DFT results

* CuAl2 in I4/mcm, Ir on Al's site, rich limits set by the pure elements or spontaneous vacancies, ignoring other compounds: DFT-r2SCAN (remark: not checked against measurements) defect formation energy of dissolved Ir, Cu-rich chemical potentials, bulk Ir reference -0.71 eV, defect formation energy of dissolved Ir, Al-rich chemical potentials, bulk Ir reference -0.46 eV
* K interstitial in a-WN, starting positions at the largest voids, after relaxation, mean over sites: PBEsol on r2SCAN geometries (remark: not checked against measurements; a learned potential made the glass) solution energy relative to bulk K 1.05 eV
* IrO₂ in #136, Ru substituting for Ir (Ru_Ir), rich limits from the elemental reference phases or the onset of spontaneous vacancy formation, neglecting secondary compound phases: PBEsol on r2SCAN geometries (remark: not checked against measurements) defect formation energy of dissolved Ru, Ir-rich chemical potentials, bulk Ru reference -0.80 eV, defect formation energy of dissolved Ru, O-rich chemical potentials, bulk Ru reference -3.45 eV
* sp²-bonded amorphous BN, one HF molecule, at the minimum-energy site of one simulation cell, centre 2.66 Å from the closest atom of the guest-free glass, closest contact H···N = 1.68 Å: r2SCAN on r2SCAN+rVV10 geometries (remark: not checked against measurements; the glass is a bond-switching model; for the intact gas, which may also react with the glass) ΔE_sol (free gas → dissolved state, negative if exothermic) -0.48 eV
* Sn interstitial in a-Ta₂N, starting positions at the largest voids, after relaxation, mean over sites: DFT-r2SCAN (remark: not checked against measurements; a learned potential made the glass; the glass settled further at some sites) solution energy relative to bulk Sn 1.10 eV
* Li interstitial in a-MgAl₂O₄, q = +1, EF = Eg/2 above the VBM, average of the lowest-energy sites of all cells: HSE06 on r2SCAN geometries (remark: not checked against measurements; a learned potential made the glass) solution energy (atomic Li reference) -3.78 eV
* hydrogenated amorphous silicon carbonitride (SiCN:H) with 39% H (modelled as Si36N22C28H54), one Xe atom, at one cell's lowest site, centred 2.96 Å from the nearest atom of the undisturbed glass, closest contact Xe to H 3.05 Å: r2SCAN+rVV10 (remark: not checked against measurements; the glass is a bond-switching model) ΔE_sol (free gas → dissolved state, negative if exothermic) -0.39 eV, zero-point correction to the dissolution energy 0.01 eV
* TaN in #187, Ni substituting for Ta (Ni_Ta), rich limits from the elemental reference phases or the onset of spontaneous vacancy formation, neglecting secondary compound phases: DFT-r2SCAN (remark: not checked against measurements) defect formation energy of dissolved Ni, Ta-rich chemical potentials, bulk Ni reference 3.66 eV, defect formation energy of dissolved Ni, N-rich chemical potentials, bulk Ni reference 1.01 eV
* La interstitial in a-ZrO₂, q = +3, EF = Eg/2 above the VBM, average of the lowest-energy sites of all cells: DFT-r2SCAN (remark: not checked against measurements; a learned potential made the glass) solution energy relative to bulk La -6.04 eV, solution energy (atomic La reference) -9.97 eV
* interstitial Sn atom in amorphous hydrogenated silicon carbonitride, a-SiCN:H, containing 39 at.% H, q = +2, EF = Eg/2 above the VBM, average of the lowest-energy sites of all cells: DD-PBE0 on r2SCAN geometries (remark: not checked against measurements; the glass is a bond-switching model; the glass settled further in some cells) solution energy (atomic Sn reference) 0.16 eV
* Al interstitial in a-SrTiO₃, q = +3, EF = Eg/2 above the VBM, average of the lowest-energy sites of all cells: DD-PBE0 on r2SCAN geometries (remark: not checked against measurements; a learned potential made the glass) solution energy (atomic Al reference) -8.05 eV
* densified glassy SiO₂, one H2O molecule, at the minimum-energy site of one simulation cell, centre 2.06 Å from the closest atom of the guest-free glass, closest contact H···O = 1.47 Å: PBE0-D3(BJ) on r2SCAN+rVV10 geometries (remark: not checked against measurements; the glass is a bond-switching model) ΔE_sol (free gas → dissolved state, negative if exothermic) -0.35 eV
* PSG with a 1:8 P:Si atomic ratio (modeled as Si₃₂P₄O₇₄), one Ne atom, at the minimum-energy site of one simulation cell, centre 2.93 Å from the closest atom of the guest-free glass, closest contact Ne···O = 2.94 Å: r2SCAN+rVV10 (remark: not checked against measurements; the glass is a bond-switching model) ΔE_sol (free gas → dissolved state, negative if exothermic) -0.16 eV, zero-point correction to the dissolution energy 0.01 eV
* RhAl in #221, one N atom captured by the Rh monovacancy, N coordinated by 4 Al and 1 Rh, vacancy formation energy included, N from NH₃ releasing H₂, removed Rh referenced to elemental Rh: r2SCAN+rVV10 on rescaled r2SCAN geometries (remark: not checked against measurements) E_sol (no ZPE) 3.45 eV, ΔE_sol (with r2SCAN ZPE correction) 3.03 eV
* interstitial Co in amorphous SiOCN containing 11% H, q = +2, EF = Eg/2 above the VBM, average of the lowest-energy sites of all cells: DFT-r2SCAN (remark: not checked against measurements; the glass is a bond-switching model) solution energy relative to bulk Co 4.26 eV, solution energy (atomic Co reference) -0.37 eV
* amorphous TiO₂ network, one He atom, at the minimum-energy site of one simulation cell, centre 2.32 Å from the closest atom of the guest-free glass, closest contact He···O = 2.40 Å: r2SCAN+rVV10 (remark: not checked against measurements; a learned potential made the glass) ΔE_sol (free gas → dissolved state, negative if exothermic) 0.15 eV, zero-point correction to the dissolution energy 0.05 eV